Relaxed structures from a DFT study of Au on Ga's site at the As core of the 30° Shockley partial in GaAs (F-43m)

They can include metastable forms and reference structures, such as a clean host or a free molecule. Learned potentials proposed many of the starting structures, and made any amorphous part.

The defect in the dipole's cell (As288AuGa287), relaxed in r2SCAN:
576
Lattice="21.4436 -19.6645 0.9696 20.3312 19.6645 -0.8532 0 0 16.0337" pbc="T T T"
As 12.495 9.408 -0.356
Ga 28.724 10.226 -0.292
As 17.199 6.134 -0.182
As 24.154 6.121 -0.152
Ga 19.518 6.937 -0.15
Ga 26.459 6.935 -0.207
As 19.485 9.388 -0.163
As 26.428 9.387 -0.212
Ga 14.83 10.216 -0.23
Ga 21.8 10.193 -0.159
As 14.853 12.677 -0.204
Ga 24.099 13.444 -0.155
As 21.915 2.85 -0.071
Ga 17.266 3.684 -0.118
Ga 24.22 3.668 -0.097
As 21.791 12.643 -0.123
Ga 17.185 13.487 -0.131
As 24.102 15.887 -0.078
Ga 15.214 0.422 0.04
Ga 22.025 0.398 0.044
As 17.247 15.943 -0.044
Ga 19.576 16.774 -0.018
As 12.965 -0.443 0.105
Ga 26.859 -2.86 0.239
Ga 12.982 -2.903 0.264
As 29.294 -6.94 0.407
As 31.641 -3.585 0.397
Ga 10.721 -6.286 0.461
Ga 31.622 -6.067 0.498
As 10.747 -3.87 0.451
As 8.389 -7.004 0.585
Ga 6.072 -3.016 0.65
As 6.179 -0.598 0.841
Ga 33.997 -2.806 0.863
Ga 3.973 0.4 1.03
As 41.216 -0.428 1.107
Ga 38.929 0.415 1.164
As 4.264 2.847 1.244
As 34.16 -0.364 1.281
Ga 6.645 3.595 1.373
As 6.665 6.087 1.419
Ga 34.489 3.75 1.507
As 34.527 6.193 1.534
As 9.55 -0.531 1.563
Ga 8.994 6.925 1.575
Ga 11.331 10.256 1.623
As 11.438 2.842 1.705
As 32.19 2.996 1.675
As 13.698 6.143 1.727
Ga 29.909 6.998 1.67
As 29.891 9.438 1.689
Ga 13.753 3.689 1.8
As 27.624 6.134 1.789
Ga 16.025 6.952 1.808
As 16.003 9.407 1.788
As 22.963 9.387 1.842
Ga 18.328 10.214 1.84
Ga 25.273 10.2 1.802
As 25.265 12.652 1.832
As 18.436 2.859 1.911
As 25.383 2.854 1.911
Ga 20.748 3.67 1.921
Ga 27.68 3.678 1.85
As 20.683 6.123 1.863
Ga 22.996 6.935 1.853
As 18.336 12.669 1.876
Ga 20.654 13.483 1.893
As 23.218 -0.422 2.047
As 30.041 -0.409 1.955
Ga 11.742 0.424 2.024
Ga 25.519 0.401 2.009
As 20.699 15.938 1.978
Ga 23.012 16.766 1.963
As 16.271 -0.41 2.102
Ga 18.572 0.41 2.065
As 18.734 -16.787 2.214
Ga 21.049 -15.961 2.188
As 21.041 -3.686 2.188
Ga 16.403 -2.863 2.206
Ga 23.354 -2.873 2.192
As 21.111 -13.505 2.259
Ga 16.499 -12.667 2.313
Ga 23.434 -12.691 2.277
As 16.502 -10.217 2.332
As 23.453 -10.234 2.298
Ga 18.811 -9.404 2.292
Ga 25.78 -9.424 2.345
As 18.788 -6.952 2.27
As 25.769 -6.965 2.312
Ga 14.152 -6.148 2.339
Ga 21.101 -6.139 2.258
As 14.108 -3.694 2.287
As 28.051 -3.681 2.286
Ga 9.514 -2.919 2.346
Ga 30.371 -2.821 2.322
Ga 28.093 -6.137 2.383
Ga 32.168 0.655 2.377
As 30.453 -10.261 2.493
Ga 11.874 -9.432 2.459
As 11.857 -6.987 2.481
As 32.792 -6.932 2.539
Ga 7.235 -6.192 2.607
As 7.236 -3.742 2.647
Au 7.511 0.394 2.739
Ga 35.134 -6.147 2.759
As 35.187 -3.69 2.845
Ga 37.543 -2.888 2.939
As 2.817 -0.434 2.998
Ga 0.538 0.42 3.038
As 37.787 -0.435 3.151
Ga 35.505 0.368 3.246
As 7.903 2.795 3.42
As 35.617 2.858 3.461
As 10.193 6.107 3.612
Ga 33.379 6.994 3.558
Ga 10.213 3.631 3.657
Ga 31.084 3.848 3.69
As 31.051 6.263 3.677
Ga 12.514 6.955 3.709
As 12.505 9.424 3.656
Ga 28.736 10.228 3.712
As 14.93 2.863 3.848
As 28.842 2.861 3.842
As 17.194 6.129 3.829
Ga 26.467 6.947 3.799
As 19.492 9.394 3.845
As 26.434 9.399 3.795
Ga 14.835 10.232 3.781
Ga 21.809 10.209 3.85
As 14.848 12.691 3.809
As 21.92 2.853 3.934
Ga 17.257 3.674 3.896
Ga 24.222 3.669 3.909
As 24.162 6.124 3.855
Ga 19.516 6.939 3.86
As 21.814 12.667 3.884
Ga 17.179 13.493 3.884
Ga 24.127 13.486 3.85
As 24.172 15.947 3.931
Ga 22.06 0.401 4.041
Ga 28.912 0.379 3.98
As 17.229 15.948 3.977
Ga 19.555 16.777 3.998
As 19.764 -0.417 4.059
As 26.627 -0.424 4.057
Ga 15.038 0.417 4.069
As 22.191 -16.785 4.186
Ga 17.579 -15.962 4.235
Ga 24.528 -15.967 4.206
As 17.573 -3.687 4.207
As 24.531 -3.696 4.22
Ga 19.876 -2.869 4.181
As 12.704 -0.422 4.154
As 17.641 -13.503 4.3
As 24.593 -13.508 4.282
Ga 19.953 -12.684 4.27
As 19.967 -10.227 4.293
Ga 15.349 -9.407 4.346
Ga 22.284 -9.414 4.296
As 15.325 -6.958 4.328
As 22.266 -6.959 4.272
Ga 17.629 -6.139 4.274
Ga 24.587 -6.15 4.299
Ga 12.921 -2.87 4.272
Ga 26.848 -2.868 4.255
Ga 26.928 -12.699 4.354
As 13.049 -10.234 4.429
As 26.956 -10.234 4.363
As 29.299 -6.935 4.414
As 10.607 -3.623 4.442
As 31.658 -3.583 4.401
Ga 29.288 -9.409 4.469
Ga 10.66 -6.112 4.46
Ga 31.629 -6.065 4.504
As 8.382 -6.985 4.593
Ga 6.139 -2.844 4.678
As 6.292 -0.355 4.81
Ga 34.038 -2.843 4.856
Ga 32.254 0.65 4.86
Ga 4 0.432 5.002
As 41.147 -0.422 5.137
Ga 38.861 0.416 5.207
As 4.255 2.885 5.235
As 34.377 -0.429 5.277
Ga 6.624 3.688 5.317
As 6.654 6.149 5.399
Ga 34.511 3.754 5.485
As 34.536 6.195 5.541
As 32.229 2.976 5.638
Ga 8.997 6.94 5.574
Ga 11.332 10.263 5.632
As 11.411 2.808 5.739
As 13.688 6.125 5.743
Ga 29.905 7.007 5.707
As 29.89 9.446 5.706
Ga 13.741 3.662 5.828
Ga 27.673 3.682 5.828
As 27.62 6.138 5.797
Ga 16.018 6.942 5.819
As 16.002 9.4 5.794
As 22.962 9.388 5.849
Ga 18.328 10.21 5.847
Ga 25.271 10.2 5.81
As 25.256 12.653 5.843
As 30.242 -0.351 5.948
As 18.441 2.859 5.917
As 25.377 2.854 5.92
Ga 20.753 3.67 5.928
As 20.686 6.123 5.87
Ga 22.997 6.935 5.858
As 18.341 12.666 5.88
Ga 20.659 13.486 5.897
As 16.291 -0.416 6.042
Ga 18.587 0.409 6.033
Ga 25.483 0.4 6.047
As 20.707 15.941 5.977
Ga 23.019 16.779 5.954
As 23.193 -0.425 6.073
As 18.716 -16.785 6.226
Ga 21.033 -15.955 6.197
As 21.038 -3.689 6.201
Ga 16.402 -2.868 6.195
Ga 23.35 -2.876 6.204
Ga 11.615 0.395 6.24
As 21.105 -13.5 6.268
Ga 16.506 -12.664 6.318
Ga 23.427 -12.682 6.282
As 16.505 -10.215 6.343
As 23.453 -10.225 6.305
Ga 18.813 -9.404 6.302
As 18.787 -6.952 6.282
As 25.777 -6.953 6.319
Ga 14.156 -6.154 6.33
Ga 21.099 -6.141 6.269
As 14.107 -3.701 6.258
As 28.075 -3.66 6.291
Ga 30.4 -2.784 6.321
Ga 11.874 -9.432 6.428
Ga 25.78 -9.413 6.354
As 11.856 -6.987 6.411
Ga 28.105 -6.122 6.389
As 30.454 -10.251 6.501
As 32.79 -6.927 6.551
Ga 7.218 -6.185 6.609
Ga 9.516 -2.984 6.583
As 7.21 -3.733 6.673
Ga 35.13 -6.143 6.78
As 35.172 -3.684 6.882
Ga 7.314 0.461 6.926
Ga 37.522 -2.874 6.962
As 2.818 -0.419 6.965
Ga 0.545 0.427 7.019
As 9.494 -0.593 7.215
As 37.701 -0.415 7.208
Ga 35.407 0.447 7.338
As 7.764 2.86 7.348
As 35.599 2.905 7.483
As 10.161 6.09 7.62
Ga 33.374 6.997 7.562
Ga 10.156 3.611 7.651
Ga 31.088 3.727 7.675
As 31.073 6.18 7.673
Ga 12.494 6.94 7.716
As 12.497 9.413 7.663
Ga 28.72 10.233 7.716
As 28.815 2.884 7.839
As 17.202 6.136 7.837
Ga 26.46 6.936 7.809
As 26.427 9.389 7.802
Ga 14.832 10.219 7.787
As 14.854 12.679 7.814
Ga 28.999 0.439 7.913
As 21.916 2.849 7.945
As 14.959 2.858 7.859
Ga 17.27 3.685 7.903
Ga 24.221 3.668 7.919
As 24.154 6.121 7.864
Ga 19.521 6.943 7.868
As 19.491 9.396 7.855
Ga 21.807 10.207 7.859
As 21.804 12.662 7.894
Ga 17.185 13.489 7.887
Ga 24.113 13.479 7.862
As 24.133 15.933 7.938
As 26.699 -0.412 8.033
As 17.245 15.944 7.974
Ga 19.573 16.778 8.001
As 12.961 -0.452 8.126
As 19.722 -0.417 8.073
Ga 15.209 0.416 8.055
Ga 22.025 0.396 8.059
As 22.189 -16.779 8.187
Ga 24.521 -15.946 8.203
As 17.557 -3.684 8.214
As 24.541 -3.689 8.227
Ga 19.863 -2.868 8.189
Ga 17.579 -15.956 8.252
As 17.64 -13.498 8.312
As 24.589 -13.493 8.288
Ga 19.952 -12.682 8.282
As 19.97 -10.226 8.304
Ga 22.287 -9.412 8.306
As 15.311 -6.957 8.336
As 22.272 -6.957 8.281
Ga 17.618 -6.138 8.282
Ga 24.593 -6.144 8.307
Ga 12.981 -2.912 8.28
Ga 26.86 -2.86 8.255
Ga 26.925 -12.691 8.363
As 13.028 -10.217 8.433
As 26.954 -10.228 8.374
Ga 15.338 -9.409 8.354
As 29.295 -6.933 8.425
As 31.642 -3.582 8.415
Ga 29.286 -9.406 8.478
Ga 10.725 -6.295 8.463
Ga 31.623 -6.063 8.516
As 10.747 -3.886 8.452
As 8.385 -6.993 8.587
Ga 6.093 -2.891 8.714
Ga 33.998 -2.803 8.881
As 6.128 -0.419 8.87
Ga 3.892 0.448 9.009
As 41.2 -0.423 9.138
Ga 38.918 0.416 9.191
As 4.218 2.889 9.244
As 34.165 -0.362 9.302
Ga 6.582 3.688 9.332
As 6.64 6.145 9.415
Ga 34.49 3.751 9.525
As 34.527 6.195 9.551
Ga 8.986 6.934 9.588
Ga 11.33 10.258 9.64
As 9.572 -0.612 9.749
As 11.433 2.816 9.71
As 32.191 2.997 9.693
As 13.694 6.135 9.744
Ga 29.909 6.995 9.68
As 29.892 9.434 9.693
Ga 13.75 3.679 9.82
As 27.624 6.132 9.804
Ga 16.022 6.948 9.826
As 16.002 9.404 9.804
Ga 25.272 10.199 9.817
As 25.262 12.65 9.845
As 18.439 2.857 9.929
As 25.384 2.853 9.927
Ga 20.751 3.67 9.938
Ga 27.681 3.676 9.866
As 20.684 6.122 9.88
Ga 22.995 6.934 9.87
As 22.963 9.387 9.858
Ga 18.328 10.214 9.856
As 18.338 12.67 9.893
Ga 20.657 13.486 9.909
As 30.042 -0.408 9.972
Ga 25.518 0.4 10.025
As 20.705 15.941 9.994
Ga 23.019 16.772 9.973
As 16.281 -0.415 10.112
As 23.218 -0.424 10.062
Ga 11.761 0.398 10.06
Ga 18.578 0.408 10.078
As 18.727 -16.785 10.233
Ga 21.04 -15.955 10.205
As 21.041 -3.688 10.203
Ga 16.408 -2.868 10.219
Ga 23.354 -2.876 10.209
As 21.107 -13.5 10.279
Ga 16.5 -12.667 10.331
Ga 23.428 -12.683 10.297
As 16.502 -10.217 10.349
As 23.451 -10.228 10.318
Ga 18.812 -9.406 10.31
As 18.787 -6.953 10.287
As 25.768 -6.96 10.331
Ga 21.101 -6.142 10.276
As 14.114 -3.704 10.298
As 28.051 -3.679 10.304
Ga 30.371 -2.82 10.34
Ga 25.776 -9.417 10.366
Ga 14.156 -6.157 10.352
Ga 28.093 -6.135 10.401
Ga 9.55 -3.004 10.385
Ga 32.17 0.656 10.396
As 30.451 -10.255 10.511
Ga 11.877 -9.442 10.469
As 11.862 -7 10.485
As 32.793 -6.931 10.556
Ga 7.232 -6.201 10.613
As 7.247 -3.756 10.658
Ga 35.134 -6.147 10.777
Ga 7.49 0.416 10.757
As 35.188 -3.689 10.863
Ga 37.543 -2.887 10.959
As 2.821 -0.429 11.011
Ga 0.541 0.421 11.066
As 37.788 -0.435 11.18
Ga 35.506 0.37 11.272
As 7.801 2.82 11.316
As 35.617 2.86 11.481
Ga 10.176 3.589 11.639
As 10.168 6.074 11.622
Ga 33.378 6.995 11.576
Ga 31.083 3.85 11.706
As 31.05 6.266 11.692
Ga 12.496 6.934 11.722
As 12.496 9.409 11.671
Ga 28.739 10.211 11.72
As 17.194 6.127 11.846
Ga 26.466 6.943 11.814
As 26.433 9.393 11.808
Ga 14.828 10.223 11.796
As 14.846 12.685 11.825
As 14.933 2.857 11.864
As 28.842 2.861 11.858
Ga 17.258 3.673 11.912
Ga 24.222 3.667 11.925
As 24.161 6.121 11.87
Ga 19.515 6.937 11.876
As 19.49 9.392 11.862
Ga 21.807 10.206 11.867
As 21.814 12.662 11.9
Ga 17.178 13.49 11.9
Ga 24.128 13.477 11.868
As 24.175 15.935 11.94
Ga 28.911 0.38 11.996
As 21.921 2.85 11.951
As 17.232 15.946 11.994
Ga 19.56 16.775 12.014
As 19.766 -0.419 12.075
As 26.626 -0.424 12.074
Ga 15.067 0.412 12.084
Ga 22.061 0.4 12.057
As 22.185 -16.783 12.203
Ga 24.515 -15.955 12.225
As 17.574 -3.689 12.224
As 24.53 -3.697 12.24
Ga 19.877 -2.87 12.197
As 12.75 -0.439 12.169
Ga 17.58 -15.962 12.257
As 17.641 -13.503 12.321
As 24.588 -13.501 12.305
Ga 19.953 -12.685 12.293
As 19.966 -10.228 12.314
Ga 22.284 -9.415 12.319
As 15.324 -6.96 12.347
As 22.266 -6.96 12.292
Ga 24.587 -6.152 12.321
Ga 17.629 -6.141 12.291
Ga 12.942 -2.888 12.291
Ga 26.847 -2.868 12.272
Ga 26.922 -12.693 12.38
As 13.046 -10.233 12.448
As 26.954 -10.23 12.386
Ga 15.348 -9.409 12.363
As 29.298 -6.934 12.432
As 31.657 -3.583 12.419
Ga 29.287 -9.408 12.488
Ga 10.675 -6.155 12.475
Ga 31.628 -6.065 12.522
As 10.642 -3.681 12.465
As 8.389 -7.01 12.592
Ga 6.16 -2.912 12.71
As 6.397 -0.451 12.817
Ga 34.036 -2.843 12.874
Ga 32.251 0.653 12.88
Ga 4.085 0.408 12.969
As 41.167 -0.427 13.169
Ga 38.874 0.416 13.236
As 4.255 2.862 13.241
As 34.373 -0.429 13.297
Ga 6.609 3.654 13.33
As 6.656 6.12 13.412
Ga 34.51 3.757 13.504
As 34.534 6.198 13.56
Ga 8.992 6.925 13.591
Ga 11.329 10.257 13.648
As 11.396 2.798 13.736
As 32.227 2.979 13.656
Ga 29.904 7.007 13.724
As 29.889 9.444 13.724
Ga 13.731 3.659 13.834
Ga 27.672 3.682 13.845
As 13.682 6.12 13.756
As 27.619 6.138 13.814
Ga 16.014 6.939 13.833
As 15.999 9.397 13.81
Ga 25.268 10.187 13.825
As 18.442 2.857 13.933
As 25.377 2.854 13.937
Ga 20.753 3.668 13.944
As 20.684 6.12 13.886
Ga 22.996 6.929 13.874
As 22.959 9.38 13.866
Ga 18.325 10.207 13.863
As 25.254 12.634 13.859
As 18.34 12.663 13.896
Ga 20.66 13.482 13.912
As 30.24 -0.351 13.966
As 20.712 15.939 13.992
Ga 23.031 16.768 13.964
As 16.302 -0.418 14.065
As 23.191 -0.425 14.091
Ga 18.595 0.408 14.052
Ga 25.481 0.4 14.064
As 18.722 -16.786 14.247
Ga 21.042 -15.961 14.223
As 21.037 -3.688 14.22
Ga 16.409 -2.869 14.216
Ga 23.349 -2.875 14.222
Ga 11.654 0.391 14.222
As 21.108 -13.504 14.292
Ga 16.504 -12.663 14.338
Ga 23.432 -12.689 14.312
As 23.455 -10.231 14.329
Ga 18.812 -9.404 14.322
As 18.785 -6.951 14.302
As 25.778 -6.96 14.342
Ga 21.098 -6.141 14.288
As 14.116 -3.704 14.283
As 28.073 -3.662 14.308
Ga 30.399 -2.784 14.338
As 16.502 -10.214 14.362
Ga 25.784 -9.422 14.382
As 11.859 -6.992 14.443
Ga 14.158 -6.157 14.352
Ga 28.104 -6.124 14.408
As 30.453 -10.262 14.517
Ga 11.874 -9.436 14.453
As 32.789 -6.932 14.567
Ga 7.232 -6.248 14.62
Ga 9.531 -3.038 14.578
As 7.236 -3.82 14.676
Ga 35.128 -6.146 14.796
As 35.172 -3.687 14.898
Ga 37.522 -2.877 14.978
As 2.911 -0.435 14.969
Ga 0.607 0.414 15.039
Ga 7.356 0.388 14.955
As 9.545 -0.635 15.106
As 37.701 -0.418 15.225
Ga 35.407 0.447 15.354
As 7.768 2.807 15.356
As 35.6 2.905 15.5
As 10.158 6.075 15.634
Ga 33.371 6.998 15.583
Ga 10.156 3.591 15.668
Ga 31.085 3.73 15.693
As 31.07 6.183 15.693
Ga 12.491 6.934 15.731
Ga 28.998 0.44 15.93
As 14.953 2.861 15.87
As 28.814 2.885 15.857
As 19.722 -0.415 16.095
As 26.698 -0.411 16.051
As 22.211 -16.791 16.208
Ga 24.551 -15.981 16.237
As 17.557 -3.682 16.236
As 24.54 -3.688 16.244
Ga 19.863 -2.867 16.208
Ga 17.581 -15.957 16.27
As 17.64 -13.499 16.33
As 24.602 -13.521 16.312
Ga 19.952 -12.683 16.301
As 19.97 -10.226 16.321
Ga 22.287 -9.412 16.325
As 22.272 -6.957 16.298
Ga 17.617 -6.136 16.302
Ga 24.593 -6.144 16.325
Ga 26.943 -12.733 16.393
As 26.962 -10.258 16.398
Ga 15.336 -9.407 16.374
As 15.309 -6.955 16.359
As 13.026 -10.215 16.458
Ga 29.287 -9.416 16.495
